{"formula": "Ni3Pt4Fe2(100) slab", "sg": "C2/m, monoclinic", "case": "film thickness 7.8 Å", "xc": "DFT-PBEsol", "E_surf [J m⁻²]": 2.3}
{"formula": "phi-Al10Mn3", "case": "iron on the manganese site (FeMn), site fraction 1/6", "xc": "DFT-r2SCAN", "a [Å]": 7.493, "cell parameter along the c axis [Å]": 7.834, "average bond length at the dopant site (12 nearest neighbors) [Å]": 2.613, "relative change in mean atomic volume [%]": -0.378}
{"formula": "Y4O", "sg": "Pm-3m, cubic", "case": "neutral yttrium monovacancy (VY) (14-fold site), supercell of 35 atoms, under yttrium-rich conditions", "xc": "r2SCAN+SOC", "remark": "doubtful: it includes the strain energy of another functional's geometry", "ΔEf [eV]": 1.6}
{"formula": "GaCd7Mg", "sg": "Fmm2, orthorhombic", "xc": "SevenNet-l3i5 (machine-learned potential)", "formation energy per atom [eV per atom]": 0.0}
{"formula": "PdNaKSe2(110) slab", "sg": "Cmc21, orthorhombic", "case": "film thickness 10.7 Å", "xc": "DFT-PBEsol", "ionisation energy [eV]": 3.7}
{"formula": "delafossite CuScO2", "sg": "R-3m, rhombohedral", "case": "arsenic on the oxygen site (AsO), with 3.85% arsenic", "xc": "DFT-PBEsol", "⟨dNN⟩ at the dopant site [Å]": 2.223, "relative change in mean atomic volume [%]": 1.028}
{"formula": "Al3ZnPd4La2", "sg": "C222, orthorhombic", "case": "barium on the lanthanum site (BaLa), site fraction 1/8", "xc": "vdW-DF3-opt1", "remark": "doubtful: it includes the strain energy of another functional's geometry", "substitution energy E_sub [eV]": 0.9}
{"formula": "3R-InAgO2", "case": "niobium on the silver site (NbAg), site fraction 1/7", "xc": "DFT-r2SCAN", "remark": "doubtful: the moment doesn't fit the electron count, so bands are partly filled on this k-mesh", "total magnetization of the cell [Bohr magnetons]": 2.572, "largest single-site spin moment (m_max) [Bohr magnetons]": 0.994}